| Compound | Space group | Functional | Result |
|---|---|---|---|
| Pd2Pt9Sb | No. 123 | r²SCAN | average partial charge on palladium by Bader partitioning 0.17 e; average partial charge on platinum by Bader partitioning -0.16 e; average partial charge on antimony by Bader partitioning 1.10 e |
| Sr2Au2Sb | No. 12 | r2SCAN+rVV10 | average partial charge on strontium by Bader partitioning 1.42 e; average partial charge on gold by Bader partitioning -1.04 e; average partial charge on antimony by Bader partitioning -0.77 e |
| Sc12Co6In | Im-3 | r²SCAN | average partial charge on scandium by Bader partitioning 1.26 e; average partial charge on cobalt by Bader partitioning -1.90 e; average partial charge on indium by Bader partitioning -2.62 e |
| Fe2Rh5Ir | No. 139 | r²SCAN | average partial charge on iron by Bader partitioning 0.81 e; average partial charge on rhodium by Bader partitioning -0.23 e; average partial charge on iridium by Bader partitioning -0.49 e |
| SrCa7Mn7TiO21 | No. 1 | r2SCAN+U | average partial charge on strontium by Bader partitioning 1.58 e; average partial charge on calcium by Bader partitioning 1.60 e; average partial charge on manganese by Bader partitioning 1.78 e; average partial charge on titanium by Bader partitioning 2.19 e; average partial charge on oxygen by Bader partitioning -1.31 e |
| Nb5Pt3 | Cmmm | r²SCAN | average partial charge on niobium by Bader partitioning 0.82 e; average partial charge on platinum by Bader partitioning -1.36 e |
| MgAg5Zn6 | Immm | r²SCAN | average partial charge on magnesium by Bader partitioning 1.57 e; average partial charge on silver by Bader partitioning -0.41 e; average partial charge on zinc by Bader partitioning 0.08 e |
| Cs3KH4 | No. 65 | r2SCAN+rVV10 | average partial charge on cesium by Bader partitioning 0.75 e; average partial charge on potassium by Bader partitioning 0.80 e; average partial charge on hydrogen by Bader partitioning -0.77 e |
| Rb2NiCrSe4 | Fddd | r2SCAN+rVV10 | average partial charge on rubidium by Bader partitioning 0.81 e; average partial charge on nickel by Bader partitioning 0.49 e; average partial charge on chromium by Bader partitioning 1.15 e; average partial charge on selenium by Bader partitioning -0.82 e |
| C20H6F12O12S4 | P-1 | r2SCAN+rVV10 | average partial charge on carbon by Bader partitioning 0.49 e; average partial charge on hydrogen by Bader partitioning 0.10 e; average partial charge on oxygen by Bader partitioning -1.29 e; average partial charge on sulfur by Bader partitioning 3.27 e; average partial charge on fluorine by Bader partitioning -0.66 e |
| YScNiRu | F-43m | r²SCAN | average partial charge on yttrium by Bader partitioning 1.50 e; average partial charge on scandium by Bader partitioning 1.49 e; average partial charge on nickel by Bader partitioning -1.14 e; average partial charge on ruthenium by Bader partitioning -1.85 e |
| Y6Pd5Zn | Cmmm | r²SCAN | average partial charge on yttrium by Bader partitioning 1.63 e; average partial charge on palladium by Bader partitioning -1.72 e; average partial charge on zinc by Bader partitioning -1.14 e |
| UNi4Zn | No. 216 | r²SCAN | average partial charge on uranium by Bader partitioning 1.34 e; average partial charge on nickel by Bader partitioning -0.37 e; average partial charge on zinc by Bader partitioning 0.13 e |
| InGa2Te4 | No. 111 | r2SCAN+rVV10 | average partial charge on indium by Bader partitioning 0.78 e; average partial charge on gallium by Bader partitioning 0.58 e; average partial charge on tellurium by Bader partitioning -0.48 e |
| CsLuMnSe3 | No. 63 | r2SCAN+rVV10 | average partial charge on cesium by Bader partitioning 0.81 e; average partial charge on lutetium by Bader partitioning 1.91 e; average partial charge on manganese by Bader partitioning 1.03 e; average partial charge on selenium by Bader partitioning -1.25 e |
| Ca2MgWO6 | P21/c | r²SCAN | average partial charge on calcium by Bader partitioning 1.61 e; average partial charge on magnesium by Bader partitioning 1.76 e; average partial charge on tungsten by Bader partitioning 3.13 e; average partial charge on oxygen by Bader partitioning -1.35 e |
| La5Mo4O16 | No. 1 | r2SCAN+U | average partial charge on lanthanum by Bader partitioning 2.20 e; average partial charge on molybdenum by Bader partitioning 2.32 e; average partial charge on oxygen by Bader partitioning -1.27 e |
| AuSb2O6 | P42/mnm | r²SCAN | average partial charge on gold by Bader partitioning 1.07 e; average partial charge on antimony by Bader partitioning 3.05 e; average partial charge on oxygen by Bader partitioning -1.20 e |
| Y5Ni2Si | No. 140 | r²SCAN | average partial charge on yttrium by Bader partitioning 1.33 e; average partial charge on nickel by Bader partitioning -2.01 e; average partial charge on silicon by Bader partitioning -2.48 e |
| LaNiCuSn2 | No. 129 | r²SCAN | average partial charge on lanthanum by Bader partitioning 1.52 e; average partial charge on nickel by Bader partitioning -0.67 e; average partial charge on copper by Bader partitioning -0.36 e; average partial charge on tin by Bader partitioning -0.24 e |
| Pd2Au3Ga2 | No. 12 | r²SCAN | average partial charge on palladium by Bader partitioning -0.28 e; average partial charge on gold by Bader partitioning -0.26 e; average partial charge on gallium by Bader partitioning 0.66 e |
| CaRh2B2 | No. 139 | r²SCAN | average partial charge on calcium by Bader partitioning 1.45 e; average partial charge on rhodium by Bader partitioning -0.53 e; average partial charge on boron by Bader partitioning -0.20 e |
| SrMgAg | P-62m | r²SCAN | average partial charge on strontium by Bader partitioning 1.29 e; average partial charge on magnesium by Bader partitioning 0.90 e; average partial charge on silver by Bader partitioning -2.19 e |
| Sn3Sb4 | No. 215 | r2SCAN+rVV10 | average partial charge on tin by Bader partitioning 0.27 e; average partial charge on antimony by Bader partitioning -0.21 e |